Simulation summary

Task: estimate the PBEsol result for Al₃CuAs₂Se₂ [P4̄m2].
Answer: lowest Γ-point phonon frequency excluding acoustic modes (imaginary reported as negative) 58.62 1/cm

Task: estimate the r2SCAN result for MgIrAgIn intermetallic [P4̄3m].
Answer: volume per atom 17.1 Å3/atom

Task: estimate the HSE06 result for the magnesium cadmium beryllium telluride MgCdBe₂Te₄ [P3m1].
Answer: calculated direct band gap 2.381 eV and direction-averaged hole mass m_h (harmonic mean) 0.363 mₑ

Task: estimate the r2SCAN+D3(BJ) result for the palladium niobium selenide PdNb₂Se₆ [C2/m].
Answer: a-axis length 13.36 angstrom, b 3.538 angstrom, lattice constant c 8.615 angstrom, ρ 6.478 g cm⁻³, average nearest-neighbour interatomic distance 2.546 angstrom and conventional unit cell angle β 105.3 degrees

Task: estimate the TASK result for tetragonal CrB.
Answer: N(E) within ~0.2 eV of E_F 0.464 states/eV per atom

Q: What does WC give for the lanthanum aluminum lutetium oxide La₂AlLuO₆ [Pm] (under uniaxial strain of +2% in the [001] direction, other dimensions fixed)?
A: The conduction-band effective mass is 0.54 mₑ.

Task: estimate the LDA result for ZrSnSe2S2 [P-4] (remark: doubtful).
Answer: direction-averaged hole mass m_h (harmonic mean) 1.385 mₑ

Q: What does AM05 give for Nb₂Ta₄Mo₃ intermetallic [P3̄m1]?
A: The N(E) within ~0.2 eV of E_F is 0.900 states/eV per atom.

Task: estimate the r2SCAN+rVV10 result for W₄HfSe₅Te₅ [P3m1].
Answer: heat of formation -0.24 eV per atom

Task: estimate the HSE06 result for the indium aluminum antimonide In₄Al₃Sb₇ [R3m] (+3% (0001) biaxial strain, out-of-plane dimension fixed).
Answer: calculated direct band gap 0.510 eV, strain energy 20.49 meV atom⁻¹ and mean in-plane stress σ_∥ (positive = tensile) 3.146 GPa

Task: estimate the PET-OMat-S (machine-learned potential) result for Ir₄NiCu intermetallic [P3m1] (remark: without LO-TO splitting).
Answer: highest optical phonon frequency at Γ 245 1/cm

Task: estimate the PBEsol result for Zr₃Fe₈Zn intermetallic [R3m] (magnetic moments reversed on every other (112̄0) plane).
Answer: volume per atom 12.9 Å3/atom

Task: estimate the LAK result for KLaRu2O6 [P4/mmm] (remark: doubtful: the run may have ended in a false, metastable or unconverged electronic or spin state).
Answer: net spin moment 0.00 μ_B/atom

Task: estimate the r2SCAN+D4 result for Cs2UO2Cl4 [C2/m] (+0.75% biaxial strain in the (001) plane).
Answer: calculated direct band gap 2.578 eV

Q: What does r2SCAN give for MAX-phase InZr₂N (-0.5% uniaxial strain parallel to [0001])?
A: The average strain perpendicular to the loading direction is 0.155 %.

Task: estimate the HSE06 result for MgNa2SnS4 [P-42m] (remark: doubtful: two programs disagree under PBEsol).
Answer: direction-averaged hole mass m_h (harmonic mean) 1.854 mₑ